DFT results

According to r²SCAN+rVV10, one In atom on free-standing monolayer h-BN with a single B vacancy whose 3 rim atoms are replaced by O (where it lands) has a Bader charge of In of 0.09 e, a Hirshfeld moment of In of 0.76 μB, a net spin moment of 1 μB and a shortest In-O distance of 2.83 Å. At the r²SCAN+rVV10 level, a C atom (in C2F3O2; bonded to 3 F and C) of the adsorbed product of the step OH* + CF3COOH → O2CCF3* + H2O on OH-terminated m-ZrO₂(-111) (4.5 bridging OH nm⁻²) (coverage 0.75 × 10¹⁴ cm⁻²) (remark: the product may have lower forms) shows a shortest bond length C-F of 1.33 Å, a longest bond length C-F of 1.35 Å, a bond length C-C of 1.55 Å and a height above the adsorbate-free surface's top heavy atom of 2.6 Å. At the r²SCAN+rVV10 level, HfCl4 adsorbed on a full inhibitor layer of trichloro(propyl)silane (bound by Si(nPr)Cl3 → SiC3H7Cl2* + Cl*; 2.0 per nm²) on bare Cu(111) (1.48 nm² cell) (remark: the adsorbed precursor has a lower state, perhaps behind a barrier) shows a shortest distance from the molecule's Cl to an inhibitor's Cl of 3.60 Å, a height of the precursor's Hf above the undisturbed layer's top heavy atom of 1.9 Å and a net Bader charge of the adsorbed molecule of 0.00 e. At the HISS level, an O vacancy with added NH near the interface of amorphous Al2O3 on amorphous InGaZnO4 (2.0 Å into the amorphous Al2O3 from interface 1) (remark: one site in one model; a metastable level in HSE06; the glass itself may hold the carrier; includes a wider rearrangement of the stack; the same calculation in HSE06 missed its lab check) shows a transition level above valence band of amorphous InGaZnO4 (+2/+1) of 2.97 eV. At the DD-r²SCAN level, a C interstitial (Cᵢ) in alpha-Al₂O₃ (total magnetic moment 1 μB for q = +3 and 0 μB for q = +2) (remark: the same atoms are lower as another defect; such values missed their lab check) shows a vertical emission energy if radiative (electron capture at charge +3) of 3.65 eV, a vertical photoionization energy (electron release from charge +2) of 9.25 eV, a vertical emission energy if radiative (hole capture at charge +2) of 0.90 eV and a vertical photoionization energy (hole release from charge +3) of 6.50 eV. At the LAK on r²SCAN geometries level, an H atom (neighbours Zn at 1.61 Å (which has 3 O); nearest O at 2.89 and 2.90 Å) at an O vacancy holding two H (charge 0; as two H on metals; the missing O was bonded to 2 Ga and 2 Zn; nearest metals Ga at 1.8 Å, Zn at 2.1 Å, Ga at 2.7 Å, Zn at 2.7 Å and Zn at 3.6 Å) in amorphous InGaZnO₄ with a low mass density of 5.24 g cm⁻³ (remark: such values missed their lab check, which had only other elements; a learned potential made the glass; includes a lasting rearrangement of the glass) shows a quadrupole coupling C_Q of ²H of 0.062 MHz and a field-gradient asymmetry η of 0.06. At the HSE06-D3(BJ)//r²SCAN+rVV10 level, the reaction Hf(NMe2)2* + F* + Ga(NMe2)3(g) → Hf(NMe2)3* + GaF(NMe2)2(g) at a top Hf atom (originally bonded to 5 F and 1 O) on F-covered amorphous HfO₂ (6.7 F atoms/nm²) (surface unit cell of 1.19 nm²) (remark: not checked against measurements; one patch of a glass that a learned potential made; the surface is metastable, as it has a lower form) shows a reaction energy of the ligand's uptake of 0.58 eV. According to one-shot HSE06 on r²SCAN+rVV10 orbitals and geometries, a suspended 9-cation-layer-thick TiO₂ membrane cut parallel to the (100) plane of anatase (I41/amd) (uncovered surfaces) (remark: not checked against measurements) has a surface energy (mean of both faces) of 0.71 J/m2. According to DFT-HSE06, an O vacancy near the interface of monoclinic HfO2(001) on amorphous SiO2 (3.5 Å into the monoclinic HfO2 from interface 2, at a site bonded to 3 Hf, Fermi level at the VBM of monoclinic HfO2, against O2 molecules) (remark: one site in one model; the defect moves or rebonds away from this site; not checked against measurements) has a formation energy (charge +2) of -1.58 eV. At the r²SCAN-D4//ωB97X-D3(BJ) level, dissociative electron ionisation of isolated TiF₄(NH₃) (products: TiF₄, NH₃⁺, 2 e⁻) (remark: not checked against measurements) shows a thermochemical threshold energy at 0 K of 10.70 eV. At the rev-vdW-DF2 level, BN adsorbed on CsCl-type RuSi(110) with Ru/Si termination (remark: this method missed its lab check; the surface itself rearranges) shows a formation energy (against BH3(g), NH3(g) and H2(g)) of -0.31 eV. At the PBEsol + Landauer transport level, the junction of (001)-oriented rock-salt TiN with (111)-oriented face-centered cubic copper (written bottom/top, 3:5 surface unit cells matched, mismatch strain up to 1.7%, each crystal twisted by 14° from the previous one (close-packed rows)) (remark: the same calculation in r2SCAN missed its lab check on sharp joins of pure metals; an idealized interface) shows a specific resistance of 1.48 fΩ m², a mean electron reflection probability of 62.4 % and a Landauer conductance per area of 0.4212 ×10¹⁵ S/m².